[anisotropic Eliashberg theory in PBEsol] Sc3AlO (space group Pm-3m): Tc obtained by solving the anisotropic Eliashberg equations = 0.2 K
[anisotropic Eliashberg theory in PBEsol] Ti2Zn3Al3 (space group Pmmm): Tc obtained by solving the anisotropic Eliashberg equations = 0.0 K
[anisotropic Eliashberg theory in PBEsol] Sc2Ti2N3 (space group C2/m): Tc obtained by solving the anisotropic Eliashberg equations = 0.4 K
[anisotropic Eliashberg theory in PBEsol] Zr6PdZn (space group I4/mmm): Tc obtained by solving the anisotropic Eliashberg equations = 0.6 K
[anisotropic Eliashberg theory in PBEsol] TaVC2 (space group R-3m): Tc obtained by solving the anisotropic Eliashberg equations = 9.3 K
[anisotropic Eliashberg theory in PBEsol] Mg6Rh5Au (space group Cmmm): Tc obtained by solving the anisotropic Eliashberg equations = 0.0 K
[anisotropic Eliashberg theory in PBEsol] Ba3Sn2N2 (space group P21/m): Tc obtained by solving the anisotropic Eliashberg equations = 0.6 K
[anisotropic Eliashberg theory in PBEsol] ScNbGaC (space group P-6m2): Tc obtained by solving the anisotropic Eliashberg equations = 0.8 K
[anisotropic Eliashberg theory in PBEsol] ScTi2Al5 (space group P4/mmm): Tc obtained by solving the anisotropic Eliashberg equations = 0.2 K
[anisotropic Eliashberg theory in PBEsol] D022 niobium trialuminide: Tc obtained by solving the anisotropic Eliashberg equations = 0.0 K; vs measured: NbAl3 (tI8 (Al3Ti type), I4/mmm): superconducting temperature = 0.64 K
[anisotropic Eliashberg theory in PBEsol] Ca3Ag6In5 (space group Immm): Tc obtained by solving the anisotropic Eliashberg equations = 0.6 K
[anisotropic Eliashberg theory in PBEsol] Ca3Al4Si6 (space group P-3m1): Tc obtained by solving the anisotropic Eliashberg equations = 0.6 K
[anisotropic Eliashberg theory in PBEsol] Sc3TaN4 (space group Cmmm): Tc obtained by solving the anisotropic Eliashberg equations = 4.0 K
[anisotropic Eliashberg theory in PBEsol] MgTi3N4 (space group Cmmm): Tc obtained by solving the anisotropic Eliashberg equations = 3.7 K
[anisotropic Eliashberg theory in PBEsol] ZrNb2C3 (space group P-3m1): Tc obtained by solving the anisotropic Eliashberg equations = 5.5 K
[anisotropic Eliashberg theory in PBEsol] ThNbC2 (space group R-3m): Tc obtained by solving the anisotropic Eliashberg equations = 4.7 K
[anisotropic Eliashberg theory in PBEsol] Ti2CH (space group R-3m): Tc obtained by solving the anisotropic Eliashberg equations = 2.4 K
[anisotropic Eliashberg theory in PBEsol] dizirconium silicide (space group I4/mcm): Tc obtained by solving the anisotropic Eliashberg equations = 0.0 K
[anisotropic Eliashberg theory in PBEsol] BaPd3Ge (space group Imma): Tc obtained by solving the anisotropic Eliashberg equations = 0.1 K
[anisotropic Eliashberg theory in PBEsol] AgCd5 (space group Cm): Tc obtained by solving the anisotropic Eliashberg equations = 0.0 K
[anisotropic Eliashberg theory in PBEsol] ScPt2Si (space group Pnma): Tc obtained by solving the anisotropic Eliashberg equations = 0.0 K
[anisotropic Eliashberg theory in PBEsol] Pt5Ge (space group C2/m): Tc obtained by solving the anisotropic Eliashberg equations = 0.0 K
[anisotropic Eliashberg theory in PBEsol] HfZrN2 (space group R-3m): Tc obtained by solving the anisotropic Eliashberg equations = 7.5 K
[anisotropic Eliashberg theory in PBEsol] TiSn2 (space group Fddd): Tc obtained by solving the anisotropic Eliashberg equations = 1.8 K
[anisotropic Eliashberg theory in PBEsol] La4Mg (space group I4/m): Tc obtained by solving the anisotropic Eliashberg equations = 7.2 K
[anisotropic Eliashberg theory in PBEsol] Sm4RhIn (space group F-43m): Tc obtained by solving the anisotropic Eliashberg equations = 0.4 K
[anisotropic Eliashberg theory in PBEsol] Ba2Zn6Ge3 (space group P-62m): Tc obtained by solving the anisotropic Eliashberg equations = 0.9 K